compound, space group, system, method, remark, result
NH2/NH-terminated β-Si3N4(10-10) with 4.5 NH2 nm⁻² and 4.5 NH nm⁻², -, "Br atom (no bond to the surface; accepting 3 H bonds from N) of reacted HBr (split into Br (with no bond to the surface) and H (on N)), surface concentration Γ = 0.76 nm⁻²", r2SCAN ΔSCF on r2SCAN+rVV10 geometries, "its lab check passed, but had no case like this; other products may be lower", "Br 3d5/2 core ionization energy (relative to the vacuum level of the surface with no adsorbate, calibrated using one experimental peak) 71.92 eV"
amorphous indium-gallium oxide (2:1 In:Ga), -, "Ga atom (bonded to 4 O; 3.08 Å from the defect) at interstitial H (charge +1; as a hydroxyl; nearest metals Ga at 2.6 Å, In at 2.7 Å, In at 2.8 Å, In at 2.8 Å and Ga at 3.1 Å)", HSE06 on r2SCAN geometries, such values missed their lab check; a learned potential made the glass, C_Q(⁷¹Ga) 8.2 MHz
"Sr and Zr co-doped wurtzite GaN (12.5% and 12.5% of cation sites, respectively)", -, "unstressed, disorder represented by a single Ga36Sr6Zr6N48 quasirandom cell", HSE06 on r2SCAN+rVV10 geometries, this method missed its lab check, calculated Eg (counting any defect levels) 1.98 eV
CH3CHCH2/Mo5Si3(110) (Si-terminated), -, -, r2SCAN+rVV10//rev-vdW-DF2, the same calculation in rev-vdW-DF2 missed its lab check, E_ads (negative if bound) -1.55 eV; formation energy relative to CH4(g) and H2(g) 1.62 eV
rutile titania, -, "silver substituting for titanium (Ag_Ti), charge -2, spin 1/2, about C2h symmetry, nucleus: Ti with 6 O at 1.85 to 2.00 Å, 3.58 Å from the atom with the most spin, mean of 4 alike", PBEsol on HSE06 geometries, not checked against measurements, CQ(⁴⁷Ti) -28.8 MHz
amorphous indium-zinc oxide (5:1 In:Zn), -, "O atom (bonded to 3 In and 1 Zn; 2.94 Å from the defect) at interstitial H (charge +1; as a hydroxyl; nearest metals In at 2.6 Å, In at 2.8 Å, In at 2.9 Å, In at 2.9 Å and In at 3.1 Å)", DFT-r2SCAN, "not checked against measurements; a learned potential made the glass; without the cell's charged background, about 0.2 eV higher per unit of positive charge; with the core hole its sign may differ", "initial-state O 1s binding energy relative to the average for oxygen in the defect-free film -0.09 eV; O 1s binding energy shift without final-state effects, relative to the same atom in the absence of the defect -0.12 eV"
HCHO* dissociation to HCO* and H* on the PhEt-covered Ru(0001) surface (1.3 PhEt/nm²), -, "1.59 nm² cell, PhEt: ethylbenzene", harmonic transition-state theory on RPBE//rev-vdW-DF2, any barrier to entering the layer is left out, "log10(reaction probability per collision from the gas) at 300 °C, site blocking by the layer ignored -0.2"
In2O3 (amorphous), -, "In atom (bonded to 5 O; 3.20 Å from the defect) (the higher in shift of 2 such) at interstitial H (charge -1; as H on metal; nearest metals In at 1.8 Å, In at 2.0 Å, In at 3.1 Å, In at 3.2 Å and In at 3.2 Å)", DFT-r2SCAN, "not checked against measurements; a learned potential made the glass; usually not the lowest form at this charge; without the cell's charged background, about 0.2 eV higher per unit of positive charge; with the core hole its sign may differ", "initial-state In 1s binding energy relative to the average for indium in the defect-free film 0.07 eV; In 1s binding energy shift without final-state effects, relative to the same atom in the absence of the defect -0.11 eV"
HZO, "Pc, no. 7", "complex of gallium substituting for hafnium and lanthanum substituting for zirconium (Ga_Hf–La_Zr), polar orthorhombic phase, Hf and Zr in alternate (001) planes, charge -1, spin 1/2, about C1 symmetry, nucleus: O with 1 Ga at 1.93 Å, 1 Zr at 2.10 Å, 1 O at 2.13 Å and 1 La at 2.43 Å, 2.13 Å from the atom with the most spin", r2SCAN on HSE06 geometries, this charge is never the stable one; in a test radical the isotropic part was over 25% off the all-electron value, Fermi contact hyperfine coupling a_iso of ¹⁷O -76.9 MHz; ¹⁷O anisotropic hfi parameter (A∥ − a)/2 -68.9 MHz
gas-phase ligand exchange MoO2(acac)2 + SiH3N(CH3)2 → MoO2(N(CH3)2)(acac) + SiH3OC(CH3)(CHC(CH3)(O)), -, acac: acetylacetonate, transition-state theory with Eckart tunneling on ωB97M-V//ωB97X-D3(BJ), not checked against measurements, "log10 P_rxn (per collision, T = 100 °C, high-pressure limit) -17.7; log10 P_rxn (per collision, T = 200 °C, high-pressure limit) -15.7; log10 P_rxn (per collision, T = 300 °C, high-pressure limit) -14.4; log10 P_rxn (per collision, T = 400 °C, high-pressure limit) -13.4"
bare Ir(111), -, "ordered monolayer of the carboxylic acid C13H23F3O2 (R-COOH → RCOO* + ½ H2, R = 12,12,12-trifluorododecyl), 4.49 molecules per nm², 2 per cell", rev-vdW-DF2, not checked against measurements, work function of the unfunctionalized surface 5.78 eV
Si(100)-(2×1) with the dangling bond of each dimer atom saturated by H, -, "band of the symmetric C-H stretch of CH3 bonded to C (one mode per cell) at the reacting site after the step Si-H* + Ru(EtCp)(dmpd) → Si-Ru(EtCp)* + Hdmpd (dmpd = 2,4-dimethylpentadienyl), cell area 1.2 nm²", r2SCAN+rVV10, not checked against measurements; the product may have lower forms, surface-normal component of the infrared intensity per cell 1.6 km/mol
gas-phase protolysis Pt(CH3)2(cod) + (CH3)2NNH2 → Pt(CH3N(CH3)NH)(CH3)(cod) + CH4, -, "cod: 1,5-cyclooctadiene", r2SCAN-D4//ωB97X-D3(BJ), the same calculation in ωB97M-V missed its lab check on activation energies, enthalpy of the singlet transition state relative to the separated reactants at 298 K 119.9 kJ/mol
reaction Ni(CH2CHCH2)(Cp)* → Ni(CH2CHCH2)* + (Cp)* on Ni/Si-terminated NiSi(111) precovered with 3.5 CH3 per nm², -, surface cell area 1.16 nm², RPBE//rev-vdW-DF2, "the layer rearranges into a higher form than its reference, and a lower one may exist; the barrier may be far too high, as the path may not begin at the reactant's lowest pose; the reactant is unbound in this method, so this means little", forward activation barrier from the adsorbed reactant 1.09 eV
cleavage of the Si–Si bond in the Si cluster model SiH2(SiH3)-SiH3 by aqueous F⁻, -, "extra explicit waters: 6, etchant: 1 M, mechanism: associative, path: alternative to the lowest found", r2SCAN-D4/SMD//B3LYP-D4, "this method missed its lab check; rough, as a constrained structure stands in for a saddle", Gibbs free energy of activation ΔG‡ at 25 °C for the greatest climb from the reactants or any previously reached minimum 102.1 kJ/mol
"bare tetragonal SrTiO3(001), TiO2-ended", -, "ordered monolayer of the sulfonic acid C18H38O3S (R-SO3H → RSO3* + H*, R = octadecyl, H* on a surface anion)", rev-vdW-DF2, "not checked against measurements; a small difference, which magnifies errors", grafting energy per additional molecule between grafting densities of 2.20 and 3.30 nm⁻² (negative = favourable) -4.6 eV; grafting energy per additional molecule between grafting densities of 3.30 and 4.95 nm⁻² (negative = favourable) -2.2 eV